First-principles data

[DFT-r2SCAN] monoclinic HfO₂ (space group P2₁/c), Mg_{Hf}–Sn_{Hf} center, charge -2 (remark: such values missed their lab check): initial-state O 1s core-level binding-energy shift relative to the perfect crystal (single atom 3.1 Å from the defect center, lower value of the 2 inequivalent sites at that distance) = -0.89 eV, O 1s BE shift vs. defect-free bulk in the initial-state approximation (single atom 3.1 Å from the defect centre, higher-valued of 2 environments at this distance) = -0.62 eV, initial-state O 1s core-level binding-energy shift relative to the perfect crystal (single atom 3.3 Å from the defect center, lower value of the 2 inequivalent sites at that distance) = -0.94 eV, O 1s BE shift vs. defect-free bulk in the initial-state approximation (single atom 3.3 Å from the defect centre, higher-valued of 2 environments at this distance) = -0.23 eV, initial-state O 1s core-level binding-energy shift relative to the perfect crystal (single atom 3.5 Å from the defect center, lower value of the 2 inequivalent sites at that distance) = -0.98 eV, O 1s BE shift vs. defect-free bulk in the initial-state approximation (single atom 3.5 Å from the defect centre, higher-valued of 2 environments at this distance) = -0.22 eV
[ωB97M-V/C-PCM//B3LYP-D4] the aqueous cleavage of the Ti-N bond of Ti(OOH)(OH)2-NHTi(OH)3 (a cluster model of titanium nitride in peroxide) by HF2⁻, 3 further explicit waters, etchant at 1 mol/L, an alternative to the lowest path found, a path on which the metal first binds the new group (remark: this method missed its lab check; the metal has fewer neighbors than in many solids, so may react far more easily than its film; the metal may hold too few waters; ωB97M-V's barriers on metals are below measured ones; forms with a further bridge, which can be much lower, were left out): free energy of activation ΔG_act (25 °C, max. rise from reactants or any prior minimum) = 41.0 kJ mol⁻¹
[optB88-vdW//rev-vdW-DF2] Co(CO)₃(NO) on the Co/Si-terminated (100) surface of CoSi at an initial CH₃ coverage of 5.1 nm⁻², 1.17 nm² cell (remark: the same calculation in rev-vdW-DF2 missed its lab check on clean surfaces; the surface itself rearranges; the layer rearranges into a higher form than its reference, and a lower one may exist; an adsorbed state may be short-lived): adsorption energy ΔE_ads (exothermic negative) = -2.29 eV
[r²SCAN+rVV10] a shorted capacitor of polar (Pca21) Hf0.5Zr0.5O2 (111) between Ir(111) electrodes, 6 cation planes thick, ordered alloy, fcc Ir strained to fit the film, abrupt single-domain model, polarization counted from cubic fluorite, with 1/2 H added for each outermost cation at its top interface, polarized away from the top interface (remark: not checked against measurements): Pz(mid-film structure) − Pz(cubic fluorite) at zero field = 32.8 μC/cm2, dielectric displacement at the film centre = 33.0 μC/cm2, out-of-plane strain at the film center relative to bulk with the same in-plane lattice parameters = 0.0 %, average out-of-plane polar cation–anion displacement in the bulk = 0.17 Å
[r²SCAN with HSE06 band edges] PbZrO₃ (space group Pbam), B_{Zr}, in the growth that favours it most, with chemical potentials relative to the elements of -5.11 eV for B and -9.04 eV for Zr (remark: not checked against measurements): ΔEf(q = +1) with the Fermi energy at the VBM = 1.57 eV, ΔEf(q = -1) with the Fermi energy at the VBM = 3.03 eV, ΔEf(q = -2) with the Fermi energy at the VBM = 6.86 eV, ΔEf(q = -3) with the Fermi energy at the VBM = 10.28 eV, ΔEf(q = -4) with the Fermi energy at the VBM = 13.81 eV, energy of defect formation with the Fermi level at the gap centre = 1.10 eV
[transition-state theory on r²SCAN-D4//PBE0-D3(BJ)] gas-phase reaction FeCp2 + H2O → FeCp(OH) + CpH (remark: not checked against measurements; the products need a change of spin; the barrier from the reactants' complex may be much higher): decadic logarithm of the rate per molecule (s⁻¹) at T = 200 °C with 100 Pa of the co-reactant = -15.9
[HSE06-D3(BJ)//r²SCAN+rVV10] ZrF₄ bulk phase (space group C2/c), etch reaction ZrF4(s) + 4 HNMe2(g) → Zr(NMe2)4(g) + 4 HF(g) (remark: only r2SCAN+rVV10 has a lab check's verdict): ΔE_rxn per atom removed (overall reaction) = 6.92 eV
[r²SCAN+rVV10] vdW bilayer of In₂S₃ with α-In₂Se₃-type layers stacked AcBbA BcCaB and their four-coordinate sides in contact, at +4% biaxial strain, sites lettered from the bottom, anions in capitals (remark: not checked against measurements): VBM at K relative to the vacuum level above = -7.355 eV, contribution of layer 1 from the bottom to the valence band maximum = 100 %, contribution of layer 2 from the bottom to the valence band maximum = 0.00 %, CBM at Γ vs. vacuum (top surface) = -6.298 eV, layer 1 character of the conduction-band minimum (bottom layer = 1) = 42 %, layer 2 character of the conduction-band minimum (bottom layer = 1) = 58 %
[DFT-PBEsol] alpha-cristobalite SiO₂ (101) surface carrying 4.9 × 10¹⁴ single silanols/cm², band of the wag of CH2 bonded to C and O (the higher in wavenumber of 2 such; one mode per cell) at the reacting site after the step O-HfCl3* + glycol → O-HfCl2(OCH2CH2OH)* + HCl (earlier: HfCl4 binds at O-H and loses Cl as HCl), 1.6 nm² cell (remark: not checked against measurements; another conformer than in r2SCAN+rVV10; the product may have lower forms; rough, from few k-points): integrated IR absorption intensity per cell, summed over both in-plane polarisations = 1.3 km/mol
[G0W0 from r²SCAN + r²SCAN+rVV10 relaxation energies] CdI2-type HfS₂, Ti_{Hf} (remark: less sure for a partly filled d or f shell; not converged with the cell's size; not checked against measurements): charge-state transition level (0/−1) referenced to the VBM = 1.73 eV
[r²SCAN with a full core hole] amorphous oxide with a metal composition of In:Ga:Zn = 1:4:1, O atom (of a hydroxyl; neighbours Zn at 2.01 Å (which has 4 O), Ga at 2.01 Å (5 O); H at 0.966 Å; 0.97 Å from the defect) at interstitial H (charge +1; as a hydroxyl; nearest metals Ga at 2.4 Å, Ga at 2.4 Å, Zn at 2.4 Å, Ga at 2.8 Å and Zn at 3.1 Å) (remark: such values missed their lab check; a learned potential made the glass): E_onset(with defect) − E_onset(without defect) for the same atom's O K-edge absorption = 2.08 eV, shift in the center of gravity of the O K-edge absorption relative to the same atom without the defect = 0.97 eV
[LAK on r²SCAN geometries] amorphous oxide with a metal composition of In:Ga:Zn = 10:1:1, O atom (bonded to 2 In and 1 Ga; to 2 In, 1 Ga and 1 Zn without the defect; 3.19 Å from the defect) at interstitial H (charge +1; as a hydroxyl; nearest metals In at 2.7 Å, In at 2.7 Å, In at 2.9 Å, Zn at 3.1 Å and In at 3.1 Å) (remark: such values missed their lab check; a learned potential made the glass): ¹⁷O quadrupole coupling constant (C_Q) = 4.07 MHz
[PBEsol on r²SCAN+rVV10 geometries] ZnO:Be (rock salt, 4 Be_Zn in 16 f.u.), one quasi-random cell, stress-free, space group P1, pseudocubic axes a ≤ b ≤ c (remark: not checked against measurements; the rock-salt cell is probably only metastable; the rock-salt cell is far from its ideal form; functionals give different forms of the rock-salt cell): a-axis Born effective charge averaged over the O atoms = -2.16 e, average Born dynamical charge of O along b = -2.14 e, average Born effective charge of O along the c axis = -2.14 e
[DFT-r2SCAN] a-GaZnO (Ga:Zn = 5:1), H on metal at an O vacancy holding two H (charge +2) (remark: such values missed their lab check, which had only other elements; a learned potential made the glass): mean abs(C_Q) for ²H over 8 sites = 0.085 MHz, smallest ²H NMR quadrupolar coupling magnitude C_Q in a set of 8 sites = 0.068 MHz, upper end of the range of ²H C_Q magnitudes at 8 sites = 0.105 MHz, 1σ variation over 8 sites in the unsigned ²H NMR quadrupolar coupling C_Q = 0.014 MHz
[LC-ωPBE-D3(BJ)/SMD//B3LYP-D4] the aqueous cleavage of the Si-H bond of Si(SiH3)2(OH)-H (a cluster model of silicon) by NH2O⁻, 3 further explicit waters, etchant at 1 mol/L, associative path (remark: this method missed its lab check): free energy of activation ΔG_act (25 °C, max. rise from reactants or any prior minimum) = 56.2 kJ mol⁻¹, lg(k/s⁻¹) per bond from Eyring theory at 25 °C and c(etchant) = 1 mol/L = 2.9
[DFT-r2SCAN] amorphous In-Ga-Zn oxide (In:Ga:Zn = 2:3:1), O atom (bonded to 3 In and 1 Ga; 3.38 Å from the defect) at an O vacancy (charge +2; the missing O was bonded to 1 In and 2 Ga; nearest metals Ga at 2.3 Å, Ga at 2.4 Å, In at 2.6 Å, Zn at 2.8 Å and Ga at 3.1 Å) (remark: not checked against measurements; a learned potential made the glass; includes a lasting rearrangement of the glass; without the cell's charged background, about 0.2 eV higher per unit of positive charge; with the core hole its sign may differ): initial-state oxygen 1s core-electron binding energy minus its mean value in the film without defects = -0.12 eV, change in the atom's initial-state O 1s binding energy on introducing the defect = 0.03 eV